First-principles data

formula & symmetry & case & theory & remark & result \\
\hline
N2O adsorbed on dried amorphous SiO2, with strained, exposed Si and 1.4 free OH per nm² & - & coverage 0.69 per nm², intact & r²SCAN+rVV10 & one small patch, and a learned potential made the glass; the surface is metastable, as it has a lower form & shortest nonbonded distance from adsorbate O to surface Si 3.20 Å; largest change in N-N bond length on adsorption -0.003 Å; largest change in N-O bond length on adsorption 0.001 Å \\
amorphous InGaZnO4 of low density (5.24 g/cm³) & - & O atom (bonded to 2 Ga and 2 Zn; 3.37 Å from the defect) at interstitial H (charge -1; as a hydroxyl; nearest metals Zn at 2.4 Å, Zn at 2.4 Å, Ga at 2.7 Å, In at 3.0 Å and Zn at 3.4 Å) & HSE06 on r²SCAN geometries & such values missed their lab check; a learned potential made the glass; metals trap two of the electrons, and in HSE06 such forms are almost never as stable as charge +1; includes a lasting rearrangement of the glass & quadrupole coupling C_Q of ¹⁷O -3.11 MHz \\
Ru & P6$_{3}$/mmc & under a constant hydrostatic tension of 2 GPa, in tension along [0001], other stresses relaxed, stress and strain counted from the hydrostatic state & r²SCAN & past the first instability in r2SCAN & volume change (at 22.5% tensile strain) 13.9 % \\
amorphous HfO2 with 6.7 OH per nm² & - & tetrakis(dimethylamido)hafnium adsorbed on a full inhibitor layer of (dimethylamino)trimethylsilane (bound by SiMe3(NMe2) + H* → SiC3H9* + C2H7N; 2.5 per nm²), less one molecule per cell,, 1.19 nm² cell & transition-state theory on ωB97M-V//r²SCAN+rVV10 & not checked against measurements; one patch of a glass that a learned potential made; with estimated vibrations & Arrhenius activation energy of molecular desorption (250 °C) 1.03 eV; log10 of the rate constant of molecular desorption in s⁻¹ (150 °C) 6.8; log10 of the rate constant of molecular desorption in s⁻¹ (250 °C) 9.1; log10 of the rate constant of molecular desorption in s⁻¹ (350 °C) 10.7 \\
(2×2) phase of fcc-site O on Ir(111) at 1/4 ML coverage & - & O atom (bonded to O, and to Ir of the surface) of intact adsorbed O2, coverage 0.98 per nm² & r²SCAN ΔSCF on r²SCAN+rVV10 geometries & - & core-level O 1s binding energy (from the Fermi level, calibrated to one measured line) 530.62 eV \\
AlN & - & Sn incorporated on the Al sublattice (Sn$_{Al}$), charge +1, no free-carrier scattering, 1e20 defects/cm³ & PBEsol (partly with r²SCAN force constants) + T-matrix and Boltzmann transport & the same calculation in r2SCAN missed its lab check on dopants that give free carriers; the defect's scattering is probably a little low & mean phonon-defect scattering rate (2 THz) 2.8 ns⁻¹; mean phonon-defect scattering rate (3 THz) 39 ns⁻¹; mean phonon-defect scattering rate (4 THz) 400 ns⁻¹; mean phonon-defect scattering rate (6 THz) 86 ns⁻¹; mean phonon-defect scattering rate (8 THz) 80 ns⁻¹; mean phonon-defect scattering rate (12 THz) 63 ns⁻¹ \\
Mo & Im-3m & free-standing [110] nanowire (d = 0.6 nm), 8 atoms per repeat & RPBE on rescaled r²SCAN geometries & functionals differ widely on its moments & largest atomic magnetic moment 0.06 μB; lowest atomic magnetic moment (negative if opposed to the largest) -0.05 μB; net sum of the atomic magnetic moments (per 8-atom cell) 0.02 μB \\
bare α-Al2O3(0001) & - & ordered monolayer of the phosphonic acid C12H27O3P (R-PO(OH)2 → RPO3H* + H*, R = dodecyl, H* on a surface anion), 3.41 molecules per nm², 2 per cell & rev-vdW-DF2 & protons moved, so the layer isn't quite the equation's product; includes a rearrangement of the surface & number of gauche bonds in the tails 0 per cell; mean number of bonds to the surface 2 per molecule; mean bond length from the molecule's O to the surface's Al 1.81 Å \\
gas-phase dissociation SiMeCl2⁺ → SiCl2 + CH3⁺ & - & - & ωB97M-V//ωB97X-D3(BJ) & not checked against measurements & dissociation energy at 0 K 4.51 eV \\
NiSi & Pnma & free-standing [010] nanowire (d = 1.28 nm), 36 atoms per repeat, as Ni18Si18, 300 K, current along the wire & PBEsol on rescaled r²SCAN geometries & not checked against measurements & ballistic conductance 8.03 G₀; ballistic conductance per cross-sectional area 0.487 ×10¹⁵ S/m²; ratio to the bulk's ballistic conductance per area 0.844; ratio to the bulk's conductivity (at the same constant relaxation time) 0.506 \\
dimer-reconstructed Si(100)-(2×1) surface with each dimer atom capped by one H & - & etch step (*Si)2SiCl2 + HCl(g) → (*Si)SiCl3 + *SiH (HCl breaking the Si-Si back bond; once the site has reacted with 1 HCl), 1.18 nm² cell & HSE06-D3(BJ)//r²SCAN+rVV10 & r2SCAN+rVV10 missed its lab check on barriers; a higher saddle may lie on the way; a lower path may exist; other bonds change too & activation barrier (from the adsorbed state) 1.91 eV; transition-state energy (relative to the separated reactants) 1.70 eV; reverse barrier (from an intermediate) 1.40 eV \\
gas-phase dissociative electron attachment e⁻ + Zn(NHMe) → Zn + NHMe⁻ & - & - & r²SCAN-D4//ωB97X-D3(BJ) & not checked against measurements & thermochemical threshold energy at 0 K 0.47 eV \\
antiparallel bilayer of MoSe2 in AbA CbC stacking & - & sites lettered from the bottom, anions in capitals & optB86b-vdW & not checked against measurements; sensitive to the choice of valence shells & energy relative to AbA BaB stacking 22.31 meV per unit cell; interlayer spacing between the facing atomic planes 3.261 Å \\
non-crystalline Si$_{3}$N$_{4}$ with 4.3 surface NH$_{2}$ and 4.3 surface NH per square nanometer & - & reaction N-H* + BCl3 → N-BCl2* + HCl, 1.16 nm² cell & rev-vdW-DF2//r²SCAN+rVV10 & r2SCAN+rVV10 missed its lab check on barriers; includes a surface proton's move; its edge-sharing tetrahedra may be unusually reactive; one patch of a glass that a learned potential made; the slab has a lower form & activation barrier (from the adsorbed state) 0.55 eV \\
C$_{6}$H$_{6}$ on the mixed nitrogen/titanium-terminated TiN (100) surface & - & - & rev-vdW-DF2 & this method missed its lab check & adsorption energy (negative if bound) -0.64 eV; formation energy (against CH4(g) and H2(g)) 5.72 eV \\
wurtzite Al$_{0.75}$Sc$_{0.25}$N in which Mg replaces 12.5% of the cations and 4.17% of the N sites are left vacant for charge compensation & - & stress-free, one quasi-random Al30Sc12Mg6N46 cell, single domain & HSE & not checked against measurements & piezoelectric constant e33 2.54 C/m²; piezoelectric constant e31 -0.63 C/m²; piezoelectric constant e15 -0.22 C/m²; piezoelectric constant e31,f of a clamped film -2.21 C/m² \\
N on Se's site beside a vacancy of Se in the same plane in free-standing monolayer 2H-WSe2 & - & - & rev-vdW-DF2 & - & most stable charge with Fermi level in mid gap -1 e \\
amorphous In-Ga-Zn oxide (In:Ga:Zn = 4:1:1) & - & O atom (bonded to 4 In; to 3 In without the defect; 2.47 Å from the defect) at an O vacancy (charge +2; the missing O was bonded to 2 In and 1 Ga; nearest metals In at 2.1 Å, In at 2.2 Å, Ga at 2.2 Å, In at 3.2 Å and In at 3.9 Å) & HSE06 on r²SCAN geometries & such values missed their lab check; a learned potential made the glass & quadrupole coupling C_Q of ¹⁷O 3.07 MHz \\
4H-SiC & P63mc & Mg on C's site, 4H polytype, quasi-cubic (k) C site, neutral, Mg relaxed off the site, like an interstitial beside a vacancy, 1e20 defects/cm³, averaged over directions & HSE06 (partly with r²SCAN force constants) + T-matrix and Boltzmann transport & the same calculation in r2SCAN missed its lab check; from a small supercell, whose images affect the defect strongly & lattice thermal conductivity at 300 K (with only the defect's mass change) 426 W/(m K); lattice thermal conductivity at 300 K (with only the defect's force-constant change) 171 W/(m K) \\
clean Cu(111) & - & one impact of a neutral 15 eV Ar atom, incident along the normal, on a line that passes 0.71 Å from Cu at the top and 1.90 Å from Cu at the top, slab at 0 K & r²SCAN molecular dynamics & not checked against measurements; one trajectory, not a mean & number of the slab's bonds left broken 0.00 \\